Computed values

SrPdF₆ (R3̄m); GGA-PBEsol; shear modulus (Hill average) 19.27 GPa; Young's modulus (Hill average) 52.14 GPa; elastic constant C11 68.15 GPa; elastic constant C12 50.37 GPa; elastic constant C13 42.45 GPa
AgHg₂GaS₂Se₂ (Cm); SevenNet-0 (machine-learned potential); shear modulus (Hill average) 7.56 GPa; Young's modulus (Hill average) 20.22 GPa; Poisson's ratio (Hill average) 0.338; longitudinal speed of sound in a polycrystal 2.239 km/s; transverse speed of sound in a polycrystal 1.109 km/s; elastic Debye temperature 123.5 K
BaPd₄Ge₄ (I4/m); MACE-MPA-0 (machine-learned potential); shear modulus (Hill average) 14.61 GPa; Young's modulus (Hill average) 41.29 GPa; elastic constant C11 108.1 GPa; elastic constant C12 78.10 GPa; elastic constant C13 58.74 GPa; elastic constant C33 106.2 GPa
Ta₄W₃Mo₄ (C2/m); EAM (force field); shear modulus (Hill average) 107.9 GPa; Young's modulus (Hill average) 282.4 GPa; Poisson's ratio (Hill average) 0.309; longitudinal speed of sound in a polycrystal 5.072 km/s; transverse speed of sound in a polycrystal 2.665 km/s; elastic Debye temperature 348.6 K
Fe₄AsP₃Se₄ (P1); MACE-MPA-0 (machine-learned potential); shear modulus (Hill average) 104.0 GPa; Young's modulus (Hill average) 251.6 GPa; highest zone-centre vibration of the computed cell 312.0 cm⁻¹; energy of mixing from FePSe and FeAsSe in the P21/c structure 9.760 meV/atom; Poisson's ratio (Hill average) 0.209; longitudinal speed of sound in a polycrystal 6.530 km/s
NiPt₇Cu (Imm2); SevenNet-l3i5 (machine-learned potential); shear modulus (Hill average) 60.29 GPa; Young's modulus (Hill average) 166.0 GPa; highest zone-centre vibration of the computed cell 195.3 cm⁻¹; energy of mixing from Ni8Cu and Pt8Cu in the I4/mmm structure -11.45 meV/atom; Poisson's ratio (Hill average) 0.377; longitudinal speed of sound in a polycrystal 4.065 km/s
In5P4Sb (I-4m2); MACE-MPA-0 (machine-learned potential); shear modulus (Hill average) 24.18 GPa; Young's modulus (Hill average) 64.01 GPa; elastic constant C11 98.24 GPa; elastic constant C12 34.38 GPa; elastic constant C13 49.97 GPa; elastic constant C33 79.38 GPa
La2PbO5 (Pbam); MACE-MPA-0 (machine-learned potential); shear modulus (Hill average) 50.94 GPa; Young's modulus (Hill average) 134.4 GPa; highest zone-centre vibration of the computed cell 484.8 cm⁻¹; Poisson's ratio (Hill average) 0.319; longitudinal speed of sound in a polycrystal 4.850 km/s; transverse speed of sound in a polycrystal 2.500 km/s
Ag₂HgSiS₃Se (Cm); PET-MAD-S 1.6 (machine-learned potential); shear modulus (Hill average) 15.26 GPa; Young's modulus (Hill average) 41.52 GPa; Poisson's ratio (Hill average) 0.360; longitudinal speed of sound in a polycrystal 3.547 km/s; transverse speed of sound in a polycrystal 1.657 km/s; elastic Debye temperature 194.9 K
In4Te3S (Pm); PET-MAD-S 1.6+D3(BJ) (machine-learned potential) (remark: doubtful: it relaxed to a cell whose proportions differ from the given one's by over 8%); shear modulus (Hill average) 17.76 GPa; Young's modulus (Hill average) 44.06 GPa; highest zone-centre vibration of the computed cell 281.3 cm⁻¹; Poisson's ratio (Hill average) 0.240; longitudinal speed of sound in a polycrystal 2.905 km/s; transverse speed of sound in a polycrystal 1.699 km/s
MnFe₆Ga (P6̄m2); PET-OMat-S (machine-learned potential); shear modulus (Hill average) 77.98 GPa; Young's modulus (Hill average) 199.8 GPa; elastic constant C11 261.0 GPa; elastic constant C12 111.6 GPa; elastic constant C13 85.69 GPa; elastic constant C33 279.5 GPa
RbK₂ReO₄ (I4̄); GGA-PBEsol; shear modulus (Hill average) 14.31 GPa; Young's modulus (Hill average) 37.37 GPa; elastic constant C11 79.17 GPa; elastic constant C12 26.68 GPa; elastic constant C13 23.33 GPa; elastic constant C33 27.85 GPa
AgGaTe₂ (I4̄2d); r²SCAN; shear modulus (Hill average) 18.33 GPa; Young's modulus (Hill average) 48.68 GPa; elastic constant C11 63.87 GPa; elastic constant C12 38.49 GPa; elastic constant C13 39.92 GPa; elastic constant C33 59.98 GPa
Ni₇As₂Te (I4/mmm); PET-OMat-S (machine-learned potential); shear modulus (Hill average) 31.24 GPa; Young's modulus (Hill average) 87.57 GPa; elastic constant C11 214.4 GPa; elastic constant C12 97.96 GPa; elastic constant C13 132.9 GPa; elastic constant C33 175.5 GPa
CoAu₃Cu₂Sn₆ (C2/m); PET-OMat-S (machine-learned potential); shear modulus (Hill average) 25.24 GPa; Young's modulus (Hill average) 68.58 GPa; Poisson's ratio (Hill average) 0.358; longitudinal speed of sound in a polycrystal 3.415 km/s; transverse speed of sound in a polycrystal 1.604 km/s; elastic Debye temperature 194.8 K
Co₃NiCu₂ (P6̄m2); EAM (force field); shear modulus (Hill average) 64.34 GPa; Young's modulus (Hill average) 168.5 GPa; elastic constant C11 246.9 GPa; elastic constant C12 124.7 GPa; elastic constant C13 76.72 GPa; elastic constant C33 277.7 GPa
CoNi₃Ag₂Al₆ (I4mm); MACE-MPA-0 (machine-learned potential); shear modulus (Hill average) 50.28 GPa; Young's modulus (Hill average) 133.6 GPa; highest zone-centre vibration of the computed cell 348.9 cm⁻¹; energy of mixing from Co2AgAl3 and Ni2AgAl3 in the P4/mmm structure 3.676 meV/atom; Poisson's ratio (Hill average) 0.329; longitudinal speed of sound in a polycrystal 5.573 km/s
Pt2AuPd5 (I4/mmm); PET-OMAD-S (machine-learned potential); shear modulus (Hill average) 47.41 GPa; Young's modulus (Hill average) 132.1 GPa; elastic constant C11 278.4 GPa; elastic constant C12 149.9 GPa; elastic constant C13 189.3 GPa; elastic constant C33 240.4 GPa
Fe₂CoPt₃ (P2/m); SevenNet-0 (machine-learned potential); shear modulus (Hill average) 47.08 GPa; Young's modulus (Hill average) 129.8 GPa; Poisson's ratio (Hill average) 0.379; longitudinal speed of sound in a polycrystal 3.995 km/s; transverse speed of sound in a polycrystal 1.762 km/s; elastic Debye temperature 246.9 K
Ca₃IrSn₃ (C2/m); PET-MAD-S 1.6 (machine-learned potential); shear modulus (Hill average) 24.88 GPa; Young's modulus (Hill average) 63.84 GPa; Poisson's ratio (Hill average) 0.283; longitudinal speed of sound in a polycrystal 3.730 km/s; transverse speed of sound in a polycrystal 2.052 km/s; elastic Debye temperature 227.4 K
powellite (CaMoO₄); GGA-PBEsol; shear modulus (Hill average) 37.63 GPa; Young's modulus (Hill average) 97.95 GPa; elastic constant C11 144.8 GPa; elastic constant C12 64.10 GPa; elastic constant C13 49.75 GPa; elastic constant C33 127.2 GPa; vs measured: shear modulus 40 GPa, Young's modulus 103 GPa, C11 144 GPa (powellite, single crystal, 298 K), C12 64.8 GPa (single crystal, 293 K), C13 46.6 GPa (tetragonal, single crystal, 298 K), C33 126.5 GPa (tetragonal, single crystal, 298 K)
Li3AlGa2O6 (C2/m); SevenNet-0 (machine-learned potential); shear modulus (Hill average) 66.44 GPa; Young's modulus (Hill average) 169.3 GPa; highest zone-centre vibration of the computed cell 563.5 cm⁻¹; energy of mixing from LiAlO2 and LiGaO2 in the R-3m structure 3.889 meV/atom; Poisson's ratio (Hill average) 0.274; longitudinal speed of sound in a polycrystal 6.962 km/s
TiCoGe (Pnma); PET-OMat-S (machine-learned potential); shear modulus (Hill average) 73.30 GPa; Young's modulus (Hill average) 190.1 GPa; highest zone-centre vibration of the computed cell 308.8 cm⁻¹; Poisson's ratio (Hill average) 0.296; longitudinal speed of sound in a polycrystal 5.951 km/s; transverse speed of sound in a polycrystal 3.201 km/s
RbAgF2 (R-3m); GGA-PBEsol; shear modulus (Hill average) 3.33 GPa; Young's modulus (Hill average) 9.41 GPa; elastic constant C11 17.25 GPa; elastic constant C12 11.60 GPa; elastic constant C13 20.42 GPa